Simulation summary

* diamond-cubic Ge (space group Fd-3m), interstitial Co, at the measured lattice, charge +1, spin 1, about Td symmetry, nucleus: Ge with 4 Ge at 2.45 Å, 4.69 Å from the atom with the most spin, mean of 12 alike: r²SCAN on HSE06 geometries atomic spin population (Voronoi partitioning) 0.008 electrons
* a 6-layer stack of WSe2 in AbA CaC BcB CaC AbA BcB stacking, sites lettered from the bottom, anions in capitals: HSE06 on r²SCAN+rVV10 geometries (remark: not checked against measurements) VBM at Γ relative to the vacuum level above -5.306 eV, VBM weight on layer 1 from the bottom 2 %, VBM weight on layer 2 from the bottom 7 %, VBM weight on layer 3 from the bottom 14 %, VBM weight on layer 4 from the bottom 30 %, VBM weight on layer 5 from the bottom 36 %